First-principles data

crystal	symmetry	functional	Debye velocity v_D [km/s]	maximum sound velocity over all directions [km/s]	min. single-crystal sound speed (all directions) [km/s]	Z_ac (polycrystalline) [MRayl]	minimum lattice thermal conductivity at room temperature (Cahill model) [W/(m·K)]
K₂Te₇ (potassium telluride)	#148	r2SCAN+rVV10	1.53	2.97	1.12	13.5	0.28
BaSiO₃	#57	r2SCAN+rVV10	3.29	6.30	2.45	26.0	0.95